Relaxed structures from a DFT study of C on Si's site at the C core of the basal 90° Shockley partial in SiC (P63mc)

They can include metastable forms and reference structures, such as a clean host or a free molecule. Learned potentials proposed many of the starting structures, and made any amorphous part.

The defect in the dipole's cell (C449Si447, charge -2), relaxed in r2SCAN:
896
Lattice="19.5304 -20.1947 -1.4829 17.7455 20.1947 1.5496 0 0 12.3107" pbc="T T T"
C 7.033 -2.958 -0.05
Si 5.35 -2.247 -0.071
C 19.102 -17.972 -0.014
Si 20.898 -17.347 -0.013
C 20.982 -15.452 0.005
C 15.689 -15.427 0
Si 17.46 -14.805 0.006
Si 22.775 -14.828 0.011
C 17.5 -12.911 0.021
C 22.814 -12.922 0.03
Si 15.736 -12.28 0.02
Si 21.042 -12.288 0.028
Si 26.39 -12.318 0.048
C 10.43 -10.414 0.025
C 15.738 -10.402 0.033
C 21.053 -10.393 0.041
Si 13.965 -9.784 0.032
Si 19.274 -9.762 0.04
Si 24.622 -9.748 0.049
C 8.652 -7.945 0.012
C 13.947 -7.908 0.043
Si 10.427 -7.355 0.035
C 31.816 -5.322 0.036
Si 6.95 -4.834 -0.015
Si 28.182 -4.568 0.041
C 33.74 -2.816 0.011
C 28.172 -2.597 0.015
Si 31.97 -2.15 -0.001
C 26.401 -10.399 0.052
C 19.254 -7.867 0.053
C 24.618 -7.832 0.06
C 29.975 -7.829 0.053
Si 15.701 -7.262 0.052
Si 21.025 -7.231 0.059
Si 26.402 -7.175 0.062
C 10.425 -5.511 0.054
C 15.653 -5.38 0.068
C 20.972 -5.342 0.073
C 26.387 -5.256 0.072
Si 12.153 -4.825 0.069
Si 17.399 -4.73 0.073
Si 22.741 -4.692 0.08
C 12.11 -2.947 0.101
C 17.288 -2.84 0.088
C 22.621 -2.801 0.101
Si 15.494 -2.221 0.093
Si 20.795 -2.187 0.095
Si 26.218 -2.065 0.109
C 15.267 -0.339 0.112
C 20.568 -0.305 0.107
Si 13.448 0.281 0.133
Si 18.766 0.319 0.098
Si 10.365 -2.378 0.164
C 25.812 -0.222 0.232
Si 24.034 0.364 0.151
C 10.049 -0.479 0.593
C 8.419 -0.52 1.187
C 2.937 -0.317 1.441
C 29.64 -0.192 1.379
Si 4.773 0.293 1.406
Si 18.242 -17.336 1.527
C 23.654 -15.472 1.546
C 18.328 -15.444 1.542
Si 14.83 -14.781 1.542
Si 20.109 -14.815 1.547
Si 7.773 -7.336 1.546
C 7.791 -5.478 1.536
C 4.449 -2.869 1.476
C 31.004 -2.762 1.547
Si 7.94 -2.353 1.468
Si 2.723 -2.212 1.475
Si 34.672 -2.188 1.545
Si 29.211 -2.04 1.524
C 34.884 -0.295 1.516
Si 36.683 0.33 1.525
Si 31.414 0.381 1.47
C 4.936 2.185 1.453
C 31.587 2.273 1.521
Si 6.778 2.763 1.457
Si 33.357 2.877 1.532
Si 28.163 3.012 1.537
C 6.817 4.674 1.501
C 12.206 9.769 1.55
Si 10.43 10.433 1.544
C 15.803 12.303 1.536
C 21.106 12.286 1.541
Si 17.588 12.928 1.535
Si 22.88 12.895 1.544
Si 12.244 12.971 1.532
C 17.65 14.821 1.518
C 22.921 14.773 1.527
Si 14.101 15.482 1.514
Si 19.442 15.452 1.516
C 19.56 17.348 1.493
Si 17.815 17.993 1.492
C 14.857 -12.897 1.557
C 20.152 -12.915 1.563
C 25.487 -12.947 1.58
Si 13.09 -12.275 1.557
Si 18.383 -12.286 1.563
Si 23.713 -12.296 1.573
C 13.089 -10.408 1.568
C 18.39 -10.398 1.576
C 23.727 -10.391 1.585
Si 11.314 -9.805 1.568
Si 16.615 -9.769 1.575
Si 21.944 -9.756 1.583
Si 27.294 -9.75 1.594
C 11.306 -7.943 1.577
C 16.592 -7.881 1.588
C 21.931 -7.853 1.596
C 27.299 -7.821 1.598
Si 13.062 -7.306 1.583
Si 18.355 -7.246 1.594
Si 23.71 -7.209 1.601
Si 29.082 -7.17 1.591
C 13.035 -5.442 1.598
C 18.301 -5.36 1.609
C 23.668 -5.312 1.615
C 29.095 -5.236 1.581
Si 9.561 -4.914 1.593
Si 14.761 -4.755 1.609
Si 20.058 -4.715 1.615
Si 30.927 -4.66 1.572
Si 25.448 -4.642 1.619
C 9.587 -3.096 1.639
C 14.669 -2.86 1.626
C 19.938 -2.824 1.631
C 25.349 -2.747 1.646
Si 12.884 -2.257 1.64
Si 18.13 -2.204 1.63
Si 23.486 -2.153 1.644
C 17.922 -0.32 1.636
Si 16.107 0.3 1.647
C 10.572 1.921 1.639
C 15.932 2.195 1.626
C 21.243 2.229 1.624
C 26.426 2.387 1.622
Si 12.305 2.715 1.627
Si 17.693 2.83 1.62
Si 22.984 2.873 1.625
C 12.231 4.64 1.589
C 17.61 4.722 1.598
C 22.918 4.761 1.6
C 28.177 4.867 1.551
Si 8.628 5.275 1.553
Si 14.012 5.309 1.59
Si 19.375 5.361 1.597
Si 24.664 5.428 1.591
Si 29.946 5.446 1.551
C 8.635 7.212 1.55
C 13.988 7.224 1.571
C 19.338 7.256 1.579
C 24.643 7.302 1.577
C 29.954 7.318 1.565
Si 12.201 7.851 1.565
Si 17.556 7.873 1.575
Si 22.87 7.895 1.577
Si 28.179 7.92 1.567
C 17.551 9.766 1.558
C 22.86 9.77 1.565
Si 15.776 10.399 1.552
Si 21.093 10.398 1.558
Si 26.399 10.385 1.569
C 12.529 -0.339 1.651
C 23.2 -0.279 1.68
Si 21.409 0.335 1.65
C 10.92 0.109 1.753
Si 26.63 0.53 1.808
C 5.624 -0.351 2.921
Si 7.528 0.221 2.856
Si 28.815 0.539 2.887
C 7.048 -2.92 3.027
Si 5.351 -2.236 3.002
C 32.248 -0.265 3.019
Si 2.07 0.32 2.983
C 7.673 2.118 2.984
C 2.237 2.212 3.003
Si 4.053 2.824 2.999
Si 5.93 5.329 3.042
C 16.899 17.359 3.033
C 19.102 -17.973 3.064
Si 20.899 -17.349 3.064
C 20.983 -15.453 3.083
C 15.689 -15.427 3.078
Si 17.461 -14.805 3.083
Si 22.776 -14.829 3.088
C 17.5 -12.911 3.099
C 22.815 -12.923 3.108
Si 15.736 -12.28 3.098
Si 21.042 -12.289 3.105
Si 26.39 -12.32 3.124
C 10.43 -10.413 3.104
C 15.738 -10.401 3.111
C 21.054 -10.393 3.119
C 26.401 -10.4 3.13
Si 13.964 -9.783 3.111
Si 19.274 -9.763 3.118
Si 24.622 -9.749 3.127
C 8.654 -7.941 3.089
C 13.946 -7.906 3.124
C 19.253 -7.867 3.131
C 24.618 -7.832 3.137
C 29.974 -7.83 3.13
Si 10.426 -7.345 3.117
Si 15.7 -7.264 3.129
Si 21.025 -7.232 3.137
Si 26.402 -7.176 3.139
C 10.427 -5.496 3.134
C 15.653 -5.385 3.144
C 26.386 -5.256 3.15
C 31.816 -5.322 3.113
Si 6.96 -4.807 3.063
Si 12.167 -4.833 3.141
Si 28.182 -4.568 3.118
C 33.741 -2.816 3.088
C 28.172 -2.597 3.093
Si 10.421 -2.366 3.133
Si 31.971 -2.15 3.076
C 10.446 -0.509 3.052
Si 34.038 0.345 3.051
C 34.206 2.236 3.07
C 29.007 2.396 3.059
Si 9.541 2.646 3.094
Si 30.762 2.937 3.065
C 9.526 4.601 3.088
C 14.924 4.691 3.135
C 20.272 4.736 3.139
C 25.543 4.83 3.131
C 30.812 4.814 3.086
Si 11.313 5.266 3.117
Si 16.698 5.34 3.133
Si 22.029 5.38 3.136
Si 27.299 5.462 3.098
C 11.308 7.202 3.103
C 16.666 7.243 3.115
C 21.995 7.269 3.119
C 27.294 7.327 3.105
Si 9.531 7.854 3.09
Si 14.877 7.856 3.11
Si 20.219 7.882 3.115
Si 25.52 7.914 3.114
C 9.538 9.781 3.082
C 14.881 9.761 3.093
C 20.21 9.768 3.1
C 25.514 9.778 3.109
Si 13.104 10.407 3.087
Si 18.44 10.4 3.094
Si 23.742 10.392 3.102
C 13.129 12.321 3.073
C 18.463 12.297 3.077
C 23.746 12.267 3.087
Si 14.922 12.939 3.071
Si 20.241 12.921 3.077
C 14.98 14.835 3.056
C 20.299 14.809 3.059
Si 22.082 15.432 3.058
Si 16.782 15.462 3.053
C 20.971 -5.342 3.152
Si 17.397 -4.731 3.151
Si 22.74 -4.692 3.158
C 12.144 -2.98 3.165
C 17.285 -2.842 3.166
C 22.62 -2.801 3.179
Si 15.486 -2.225 3.175
Si 20.793 -2.187 3.173
Si 26.218 -2.065 3.187
C 15.249 -0.346 3.169
C 20.565 -0.305 3.186
Si 13.385 0.242 3.23
Si 18.761 0.317 3.178
Si 24.034 0.364 3.229
C 13.23 2.14 3.178
C 18.599 2.211 3.161
C 23.86 2.259 3.168
Si 14.998 2.793 3.165
Si 20.351 2.847 3.159
Si 25.568 2.962 3.159
C 25.811 -0.222 3.309
C 4.444 -2.867 4.549
Si 2.717 -2.213 4.55
C 8.127 -0.407 4.46
C 2.916 -0.318 4.516
C 29.641 -0.192 4.456
Si 4.739 0.292 4.482
Si 31.415 0.381 4.547
C 4.926 2.183 4.534
Si 6.767 2.767 4.541
C 18.006 19.889 4.544
Si 18.243 -17.337 4.605
C 23.654 -15.471 4.625
C 18.329 -15.444 4.62
Si 14.83 -14.781 4.619
Si 20.11 -14.815 4.624
C 14.857 -12.897 4.634
C 20.152 -12.916 4.641
Si 13.09 -12.274 4.635
Si 18.383 -12.286 4.64
C 13.088 -10.407 4.647
Si 11.314 -9.802 4.645
Si 7.781 -7.321 4.62
C 7.803 -5.457 4.607
Si 30.927 -4.66 4.65
C 31.005 -2.762 4.625
Si 7.911 -2.283 4.567
Si 34.673 -2.188 4.622
Si 29.212 -2.04 4.601
C 34.885 -0.295 4.594
Si 36.683 0.329 4.602
C 31.588 2.273 4.598
Si 33.358 2.877 4.61
Si 28.163 3.012 4.615
C 6.813 4.676 4.581
C 28.177 4.867 4.629
Si 8.626 5.266 4.625
Si 29.945 5.446 4.629
C 8.636 7.207 4.626
C 13.981 7.216 4.649
C 29.953 7.318 4.643
Si 12.198 7.848 4.64
Si 28.179 7.921 4.645
C 12.205 9.767 4.627
C 17.551 9.765 4.634
C 22.861 9.772 4.643
Si 10.43 10.432 4.62
Si 15.776 10.399 4.628
Si 21.094 10.401 4.636
Si 26.4 10.388 4.646
C 15.803 12.303 4.612
C 21.11 12.291 4.619
Si 17.588 12.928 4.612
Si 22.884 12.904 4.621
Si 12.243 12.97 4.61
C 17.65 14.821 4.595
C 22.929 14.785 4.603
Si 14.102 15.482 4.592
Si 19.441 15.452 4.592
C 19.559 17.348 4.567
Si 17.814 17.993 4.567
C 25.488 -12.945 4.659
Si 23.713 -12.296 4.651
C 18.39 -10.398 4.654
C 23.726 -10.39 4.662
Si 16.615 -9.768 4.653
Si 21.944 -9.756 4.661
Si 27.293 -9.749 4.671
C 11.305 -7.94 4.654
C 16.592 -7.88 4.667
C 21.93 -7.853 4.673
C 27.298 -7.821 4.676
Si 13.06 -7.3 4.667
Si 18.354 -7.245 4.672
Si 23.709 -7.209 4.678
Si 29.081 -7.17 4.668
C 13.031 -5.434 4.689
C 18.299 -5.36 4.688
C 23.668 -5.312 4.692
C 29.095 -5.237 4.659
Si 9.564 -4.845 4.657
Si 14.766 -4.761 4.691
Si 20.056 -4.715 4.693
Si 25.448 -4.642 4.696
C 9.599 -2.975 4.684
C 14.676 -2.888 4.712
C 19.935 -2.824 4.71
C 25.349 -2.747 4.724
Si 12.893 -2.263 4.72
Si 18.125 -2.205 4.708
Si 23.486 -2.153 4.721
C 17.907 -0.322 4.715
Si 9.997 0.162 4.733
Si 16.08 0.292 4.721
Si 21.409 0.335 4.728
C 10.374 2.052 4.694
C 15.927 2.188 4.702
C 21.243 2.229 4.701
C 26.427 2.387 4.699
Si 12.235 2.676 4.696
Si 17.688 2.826 4.696
Si 22.984 2.873 4.702
C 12.205 4.62 4.667
C 17.607 4.718 4.675
C 22.918 4.761 4.677
Si 13.996 5.295 4.667
Si 19.373 5.359 4.673
Si 24.664 5.428 4.669
C 19.337 7.255 4.656
C 24.643 7.303 4.655
Si 17.554 7.871 4.651
Si 22.87 7.897 4.655
C 12.64 -0.453 4.755
C 23.2 -0.279 4.758
Si 26.631 0.529 4.885
C 5.507 -0.352 6.045
Si 7.306 0.236 5.967
Si 28.816 0.539 5.965
C 19.102 -17.973 6.143
Si 20.898 -17.348 6.145
Si 6.947 -4.827 6.132
C 7.019 -2.958 6.09
Si 5.325 -2.249 6.09
C 32.249 -0.266 6.096
Si 2.064 0.318 6.068
Si 34.038 0.344 6.13
C 7.618 2.124 6.105
C 2.235 2.211 6.084
C 34.207 2.236 6.147
C 29.007 2.396 6.137
Si 4.048 2.825 6.083
Si 30.763 2.937 6.142
Si 5.928 5.333 6.124
Si 14.922 12.939 6.148
C 14.98 14.835 6.133
C 20.297 14.81 6.135
Si 22.08 15.432 6.134
Si 16.782 15.462 6.131
C 16.9 17.359 6.111
C 20.983 -15.453 6.161
C 15.689 -15.427 6.155
Si 17.461 -14.805 6.16
Si 22.775 -14.828 6.168
C 17.5 -12.911 6.176
C 22.815 -12.922 6.186
Si 15.736 -12.28 6.176
Si 21.042 -12.288 6.183
Si 26.388 -12.315 6.205
C 10.429 -10.412 6.18
C 15.738 -10.401 6.189
C 21.054 -10.393 6.196
C 26.4 -10.397 6.208
Si 13.964 -9.782 6.189
Si 19.274 -9.762 6.196
Si 24.621 -9.747 6.205
C 8.652 -7.938 6.164
C 13.946 -7.906 6.204
C 19.253 -7.867 6.209
C 24.618 -7.831 6.215
C 29.974 -7.829 6.208
Si 10.421 -7.332 6.185
Si 15.701 -7.263 6.21
Si 21.025 -7.231 6.214
Si 26.402 -7.175 6.217
C 10.412 -5.477 6.201
C 15.653 -5.386 6.229
C 20.971 -5.342 6.229
C 26.387 -5.256 6.227
C 31.816 -5.322 6.191
Si 12.146 -4.806 6.225
Si 17.396 -4.731 6.231
Si 22.74 -4.691 6.235
Si 28.183 -4.568 6.196
C 17.283 -2.841 6.249
C 33.742 -2.816 6.166
C 28.173 -2.597 6.17
Si 15.483 -2.223 6.249
Si 31.971 -2.15 6.154
C 13.212 2.14 6.241
C 18.598 2.211 6.236
C 23.861 2.259 6.245
Si 9.492 2.685 6.216
Si 14.991 2.792 6.231
Si 20.35 2.847 6.236
Si 25.569 2.962 6.236
C 9.508 4.62 6.194
C 14.922 4.691 6.21
C 20.271 4.736 6.215
C 25.543 4.83 6.208
C 30.812 4.815 6.164
Si 11.307 5.272 6.196
Si 16.697 5.339 6.208
Si 22.028 5.38 6.213
Si 27.299 5.463 6.176
C 11.306 7.205 6.181
C 16.666 7.242 6.191
C 21.995 7.269 6.196
C 27.294 7.327 6.183
Si 9.529 7.854 6.168
Si 14.878 7.858 6.184
Si 20.219 7.882 6.191
Si 25.52 7.915 6.191
C 9.537 9.781 6.159
C 14.881 9.762 6.168
C 20.21 9.768 6.176
C 25.514 9.779 6.185
Si 13.104 10.408 6.163
Si 18.44 10.4 6.17
Si 23.745 10.397 6.178
C 13.128 12.321 6.15
C 18.463 12.297 6.153
C 23.752 12.276 6.163
Si 20.24 12.921 6.153
C 12.091 -2.93 6.262
C 22.62 -2.8 6.256
Si 10.335 -2.356 6.293
Si 20.793 -2.187 6.25
Si 26.218 -2.065 6.264
C 15.247 -0.343 6.277
C 20.563 -0.305 6.262
Si 13.371 0.238 6.267
Si 18.758 0.317 6.253
Si 24.035 0.364 6.306
C 25.812 -0.222 6.387
C 9.802 -0.554 6.602
C 8.253 -0.55 7.324
C 29.641 -0.192 7.534
C 4.435 -2.877 7.635
Si 7.885 -2.38 7.626
Si 2.71 -2.215 7.636
C 2.896 -0.318 7.615
Si 4.704 0.298 7.591
Si 31.415 0.381 7.625
C 4.912 2.19 7.627
Si 6.75 2.784 7.638
C 19.558 17.348 7.647
Si 17.813 17.993 7.646
C 18.003 19.888 7.625
Si 18.242 -17.336 7.683
C 23.651 -15.468 7.708
C 18.328 -15.444 7.697
Si 14.83 -14.78 7.697
Si 20.109 -14.814 7.702
C 14.856 -12.896 7.712
C 20.151 -12.915 7.719
C 25.486 -12.942 7.741
Si 13.089 -12.274 7.712
Si 18.383 -12.286 7.718
Si 23.712 -12.294 7.73
C 13.087 -10.406 7.724
C 18.39 -10.398 7.731
C 23.726 -10.389 7.74
Si 11.312 -9.799 7.72
Si 16.615 -9.769 7.731
Si 21.944 -9.755 7.739
Si 27.293 -9.748 7.75
C 11.301 -7.933 7.726
C 16.593 -7.881 7.746
Si 7.772 -7.336 7.698
Si 13.057 -7.295 7.741
Si 29.082 -7.169 7.746
C 7.786 -5.48 7.685
C 29.096 -5.236 7.736
Si 30.928 -4.66 7.727
C 31.005 -2.762 7.702
Si 34.673 -2.189 7.7
Si 29.212 -2.04 7.679
C 34.885 -0.295 7.673
Si 36.683 0.329 7.684
C 31.588 2.273 7.676
Si 33.358 2.877 7.687
Si 28.163 3.012 7.692
C 6.807 4.688 7.671
C 12.229 4.662 7.744
C 28.177 4.867 7.706
Si 8.618 5.285 7.718
Si 14.012 5.318 7.743
Si 19.374 5.361 7.749
Si 24.664 5.429 7.746
Si 29.945 5.446 7.706
C 8.633 7.218 7.71
C 13.988 7.23 7.727
C 19.337 7.256 7.732
C 24.643 7.303 7.732
C 29.953 7.319 7.721
Si 12.201 7.853 7.717
Si 17.555 7.873 7.727
Si 22.87 7.897 7.731
Si 28.179 7.922 7.723
C 12.205 9.77 7.704
C 17.551 9.766 7.711
C 22.86 9.772 7.718
Si 10.429 10.433 7.698
Si 15.776 10.4 7.705
Si 21.093 10.399 7.712
Si 26.4 10.39 7.722
C 15.802 12.303 7.689
C 21.106 12.287 7.696
Si 17.587 12.928 7.689
Si 22.88 12.898 7.698
Si 12.243 12.971 7.687
C 17.649 14.821 7.673
C 22.919 14.774 7.68
Si 14.102 15.482 7.669
Si 19.441 15.452 7.67
C 21.931 -7.852 7.751
C 27.298 -7.82 7.754
Si 18.355 -7.245 7.75
Si 23.71 -7.208 7.756
C 13.024 -5.425 7.761
C 18.301 -5.36 7.766
C 23.668 -5.312 7.77
Si 9.55 -4.893 7.752
Si 14.757 -4.754 7.767
Si 20.057 -4.715 7.771
Si 25.448 -4.641 7.774
C 9.564 -3.065 7.81
C 14.655 -2.864 7.791
C 19.937 -2.824 7.788
C 25.35 -2.747 7.801
Si 12.867 -2.261 7.806
Si 18.128 -2.203 7.785
Si 23.486 -2.153 7.798
C 17.916 -0.32 7.796
C 23.2 -0.279 7.834
Si 16.096 0.299 7.796
Si 21.409 0.336 7.804
C 10.491 2.093 7.787
C 15.927 2.194 7.775
C 21.243 2.229 7.778
C 26.427 2.387 7.777
Si 12.29 2.754 7.771
Si 17.69 2.829 7.77
Si 22.984 2.873 7.779
C 17.609 4.721 7.751
C 22.918 4.762 7.754
C 12.554 -0.386 7.871
Si 10.685 0.197 8
Si 26.631 0.53 7.963
Si 7.488 0.21 8.957
Si 28.816 0.539 9.042
C 5.61 -0.356 9.079
C 19.099 -17.972 9.222
Si 20.895 -17.346 9.224
C 20.98 -15.451 9.24
C 15.689 -15.427 9.233
Si 17.46 -14.805 9.238
Si 22.772 -14.825 9.247
C 8.651 -7.943 9.243
Si 6.943 -4.843 9.215
C 7.016 -2.974 9.179
C 33.741 -2.816 9.244
C 28.173 -2.597 9.248
Si 5.337 -2.25 9.162
Si 31.971 -2.15 9.232
C 32.248 -0.265 9.174
Si 2.059 0.32 9.157
Si 34.037 0.344 9.208
C 7.675 2.111 9.152
C 2.231 2.213 9.168
C 34.206 2.236 9.225
C 29.007 2.396 9.214
Si 4.044 2.829 9.168
Si 30.763 2.937 9.219
C 30.812 4.814 9.241
Si 5.926 5.337 9.209
Si 9.53 7.859 9.249
C 9.537 9.784 9.239
C 14.882 9.766 9.247
Si 13.104 10.409 9.241
Si 18.439 10.4 9.248
C 13.128 12.322 9.228
C 18.461 12.296 9.231
C 23.745 12.266 9.241
Si 14.922 12.939 9.226
Si 20.238 12.918 9.231
C 14.98 14.835 9.211
C 20.294 14.806 9.214
Si 22.076 15.425 9.214
Si 16.782 15.462 9.209
C 16.9 17.359 9.19
C 17.499 -12.911 9.254
C 22.813 -12.92 9.264
Si 15.735 -12.28 9.253
Si 21.041 -12.287 9.261
Si 26.391 -12.317 9.284
C 10.43 -10.413 9.257
C 15.737 -10.4 9.267
C 21.053 -10.392 9.274
C 26.401 -10.398 9.286
Si 13.963 -9.781 9.265
Si 19.274 -9.762 9.273
Si 24.622 -9.748 9.283
C 13.944 -7.904 9.277
C 19.254 -7.867 9.287
C 24.619 -7.831 9.293
C 29.975 -7.828 9.286
Si 10.423 -7.345 9.269
Si 15.7 -7.262 9.285
Si 21.025 -7.231 9.292
Si 26.402 -7.175 9.295
C 10.416 -5.495 9.291
C 15.651 -5.38 9.302
C 20.972 -5.342 9.307
C 26.387 -5.256 9.305
C 31.816 -5.322 9.269
Si 12.146 -4.815 9.304
Si 17.397 -4.73 9.306
Si 22.741 -4.691 9.313
Si 28.183 -4.568 9.273
C 12.091 -2.934 9.344
C 17.283 -2.839 9.323
C 22.621 -2.8 9.334
Si 15.486 -2.222 9.327
Si 20.795 -2.187 9.328
Si 26.218 -2.065 9.342
C 15.252 -0.339 9.346
C 20.568 -0.305 9.341
Si 18.765 0.319 9.33
C 13.24 2.166 9.321
C 18.6 2.213 9.312
C 23.86 2.259 9.323
Si 9.543 2.689 9.291
Si 15.014 2.809 9.31
Si 20.352 2.849 9.312
Si 25.568 2.962 9.314
C 9.524 4.624 9.271
C 14.932 4.704 9.288
C 20.272 4.737 9.292
C 25.543 4.83 9.286
Si 11.318 5.288 9.277
Si 16.705 5.347 9.286
Si 22.029 5.381 9.29
Si 27.299 5.463 9.253
C 11.309 7.214 9.26
C 16.67 7.247 9.269
C 21.996 7.27 9.273
C 27.294 7.327 9.26
Si 14.882 7.865 9.263
Si 20.219 7.882 9.269
Si 25.52 7.915 9.268
C 20.209 9.768 9.253
C 25.514 9.779 9.262
Si 23.742 10.392 9.256
Si 10.329 -2.391 9.383
Si 13.421 0.272 9.373
Si 24.035 0.364 9.383
C 25.812 -0.222 9.464
C 9.906 -0.562 9.706
C 8.325 -0.547 10.387
C 29.64 -0.192 10.611
Si 4.772 0.292 10.647
C 4.445 -2.872 10.712
Si 7.902 -2.378 10.701
Si 2.72 -2.214 10.711
C 2.937 -0.318 10.682
Si 31.414 0.381 10.703
C 4.936 2.185 10.695
Si 6.781 2.763 10.701
C 6.818 4.674 10.742
Si 14.102 15.482 10.747
C 19.556 17.346 10.729
Si 17.812 17.992 10.727
C 18 19.889 10.71
Si 18.24 -17.335 10.761
C 23.654 -15.47 10.78
C 18.327 -15.443 10.775
Si 14.83 -14.781 10.774
Si 20.107 -14.813 10.78
C 14.857 -12.897 10.79
C 20.151 -12.914 10.796
C 25.487 -12.946 10.815
Si 13.09 -12.276 10.789
Si 18.382 -12.285 10.796
Si 23.713 -12.295 10.807
C 13.089 -10.409 10.801
C 18.39 -10.397 10.809
C 23.727 -10.39 10.818
Si 11.314 -9.806 10.798
Si 16.614 -9.768 10.808
Si 21.944 -9.755 10.816
Si 27.294 -9.748 10.827
C 11.306 -7.944 10.805
C 16.592 -7.88 10.822
C 21.931 -7.853 10.829
C 27.299 -7.82 10.831
Si 7.774 -7.339 10.778
Si 13.059 -7.3 10.817
Si 18.355 -7.245 10.827
Si 23.71 -7.209 10.834
Si 29.082 -7.169 10.824
C 7.79 -5.481 10.767
C 13.028 -5.43 10.836
C 18.301 -5.359 10.842
C 23.668 -5.312 10.848
C 29.096 -5.236 10.814
Si 9.555 -4.898 10.839
Si 14.76 -4.755 10.844
Si 20.058 -4.715 10.848
Si 30.927 -4.66 10.805
C 31.004 -2.762 10.78
Si 34.672 -2.188 10.779
Si 29.212 -2.04 10.757
C 34.882 -0.295 10.752
Si 36.679 0.33 10.763
C 31.587 2.273 10.753
Si 17.698 2.833 10.849
Si 33.357 2.878 10.765
Si 28.163 3.012 10.77
C 12.238 4.67 10.821
C 17.612 4.724 10.829
C 22.918 4.762 10.832
C 28.177 4.867 10.784
Si 8.63 5.27 10.8
Si 14.02 5.325 10.822
Si 19.377 5.362 10.828
Si 24.664 5.428 10.823
Si 29.945 5.446 10.784
C 8.637 7.21 10.79
C 13.991 7.234 10.804
C 19.339 7.257 10.811
C 24.643 7.303 10.81
C 29.953 7.318 10.798
Si 12.202 7.855 10.798
Si 17.558 7.875 10.806
Si 22.87 7.895 10.81
Si 28.179 7.921 10.799
C 12.206 9.771 10.783
C 17.551 9.767 10.79
C 22.859 9.77 10.797
Si 10.43 10.435 10.777
Si 15.776 10.401 10.784
Si 21.091 10.397 10.791
Si 26.399 10.387 10.801
C 15.802 12.304 10.768
C 21.104 12.284 10.774
Si 17.587 12.928 10.767
Si 22.877 12.892 10.776
Si 12.244 12.971 10.765
C 17.649 14.82 10.751
C 22.915 14.767 10.76
Si 19.44 15.45 10.75
Si 25.448 -4.641 10.852
C 9.575 -3.061 10.908
C 14.664 -2.865 10.865
C 19.938 -2.824 10.864
C 25.35 -2.747 10.879
Si 12.883 -2.262 10.883
Si 18.13 -2.204 10.861
Si 23.487 -2.153 10.876
C 12.6 -0.379 10.943
C 17.919 -0.319 10.87
C 23.201 -0.279 10.912
Si 16.106 0.304 10.876
Si 21.411 0.336 10.882
C 10.522 2.089 10.861
C 15.938 2.198 10.853
C 21.243 2.23 10.856
C 26.426 2.387 10.855
Si 12.311 2.768 10.854
Si 22.984 2.874 10.857
Si 26.63 0.53 11.041
Si 10.748 0.202 11.131
Si 7.542 0.207 12.057
Si 28.815 0.539 12.12
C 5.651 -0.358 12.159
Si 2.075 0.32 12.224
C 7.694 2.102 12.226
C 2.238 2.213 12.239
Si 4.053 2.826 12.236
C 32.247 -0.265 12.252
Si 34.035 0.345 12.286
C 34.205 2.237 12.303
C 29.007 2.396 12.292
Si 30.762 2.937 12.297
C 30.812 4.814 12.319
Si 5.929 5.331 12.279
Si 27.299 5.462 12.331
C 11.309 7.208 12.338
C 16.671 7.248 12.347
C 27.295 7.327 12.337
Si 9.532 7.858 12.326
Si 14.882 7.863 12.343
Si 20.22 7.882 12.348
Si 25.52 7.914 12.346
C 9.538 9.784 12.316
C 14.882 9.765 12.326
C 20.209 9.767 12.333
C 25.514 9.777 12.341
Si 13.105 10.409 12.32
Si 18.439 10.4 12.327
Si 23.742 10.391 12.334
C 13.129 12.322 12.307
C 18.461 12.297 12.31
C 23.746 12.265 12.32
Si 14.922 12.939 12.305
Si 20.239 12.919 12.31
C 14.98 14.835 12.289
C 20.296 14.807 12.293
Si 22.079 15.427 12.292
Si 16.782 15.462 12.287
C 16.899 17.359 12.269
C 13.257 2.169 12.393
C 18.6 2.213 12.393
C 23.86 2.259 12.401
Si 9.574 2.635 12.382
Si 15.022 2.812 12.39
Si 20.352 2.849 12.392
Si 25.568 2.962 12.392
C 9.536 4.597 12.356
C 14.935 4.705 12.366
C 20.272 4.737 12.371
C 25.543 4.83 12.364
Si 11.321 5.277 12.359
Si 16.707 5.348 12.365
Si 22.029 5.38 12.369
C 21.996 7.269 12.351
C 18.009 19.889 13.781
